BaCaSn2 (space group Cmcm) | DFT (r2SCAN) | average Bader charge of Ba: 1.15 e | average Bader charge of Ca: 1.35 e | average Bader charge of Sn: -1.25 e
BiO3Zn (space group P-1) | DFT (r2SCAN) | elastic modulus c44: 69.4 GPa | elastic modulus c55: 52.1 GPa | elastic modulus c66: 50.4 GPa | elastic modulus c14: -8.8 GPa | elastic modulus c15: 2.1 GPa | elastic modulus c16: 28.6 GPa
Cr3Ir3Rh2 (space group Immm) | DFT (r2SCAN) | magnetic moment per atom: 0.28 μB/atom
Cu5Zn (space group P-62m) | DFT (r2SCAN) | elastic modulus c11: 235 GPa | elastic modulus c12: 133 GPa | elastic modulus c13: 93.1 GPa | elastic modulus c33: 275 GPa | elastic modulus c44: 40.9 GPa